DFT results

1. non-crystalline Ga-Zn oxide of metal composition Ga:Zn = 2:1, O atom (bonded to 3 Ga; 3.51 Å from the defect) at an O vacancy holding one H (charge -1; as H on metal; the missing O was bonded to 2 Ga and 2 Zn; nearest metals Ga at 1.8 Å, Zn at 2.1 Å, Zn at 2.1 Å, Ga at 2.4 Å and Ga at 3.3 Å): LAK on r²SCAN geometries (remark: such values missed their lab check; a learned potential made the glass; metals trap two of the electrons; includes a lasting rearrangement of the glass) electric quadrupole coupling constant C_Q of the O-17 nucleus 5.96 MHz
2. amorphous In-Ga-Zn oxide (In:Ga:Zn = 2:3:1), O atom (bonded to 3 In; 3.77 Å from the defect) at interstitial H (charge +1; as a hydroxyl; nearest metals Ga at 2.4 Å, Ga at 2.5 Å, Ga at 2.6 Å, In at 2.8 Å and Zn at 2.8 Å): LAK on r²SCAN geometries (remark: such values missed their lab check; a learned potential made the glass) electric quadrupole coupling constant C_Q of the O-17 nucleus 4.04 MHz
3. low-density a-InGaZnO4 model with ρ = 4.75 g·cm⁻³, O atom (bonded to 2 In and 1 Ga; to 2 In, 1 Ga and 1 Zn without the defect; 2.77 Å from the defect) at an O vacancy holding one H (charge -1; as H on metal; the missing O was bonded to 2 In, 1 Ga and 1 Zn; nearest metals In at 1.7 Å, Ga at 2.0 Å, In at 2.4 Å, Zn at 2.7 Å and Zn at 3.4 Å): DFT-r2SCAN (remark: such values missed their lab check; a learned potential made the glass; it may ionize in a larger cell; metals trap two of the electrons, and in HSE06 such forms are almost never as stable as charge +1) electric quadrupole coupling constant C_Q of the O-17 nucleus 3.40 MHz, asymmetry ηQ of the quadrupole coupling tensor 0.64
4. non-crystalline In-Ga oxide of metal composition In:Ga = 1:5, O atom (bonded to 3 Ga; 3.04 Å from the defect) at an O vacancy (charge +2; the missing O was bonded to 4 Ga; nearest metals Ga at 2.1 Å, Ga at 2.3 Å, Ga at 2.4 Å, Ga at 2.7 Å and Ga at 3.1 Å): LAK on r²SCAN geometries (remark: such values missed their lab check; a learned potential made the glass; includes a lasting rearrangement of the glass) electric quadrupole coupling constant C_Q of the O-17 nucleus 5.17 MHz
5. non-crystalline In-Ga oxide of metal composition In:Ga = 2:1, O atom (bonded to 3 In and 1 Ga; 2.60 Å from the defect) at interstitial H (charge +1; as a hydroxyl; nearest metals In at 2.6 Å, In at 2.6 Å, In at 2.8 Å, Ga at 2.8 Å and Ga at 3.0 Å): HSE06 on r²SCAN geometries (remark: such values missed their lab check; a learned potential made the glass) electric quadrupole coupling constant C_Q of the O-17 nucleus -2.26 MHz
6. amorphous InGaZnO_x (In/Ga/Zn molar ratio 3/2/1), O atom (bonded to 2 In and 2 Ga at 1.92 to 2.24 Å), melt-quench model no. 7, without defects: DFT-r2SCAN (remark: such values missed their lab check; a learned potential made the glass) electric quadrupole coupling constant C_Q of the O-17 nucleus 3.42 MHz, asymmetry ηQ of the quadrupole coupling tensor 0.50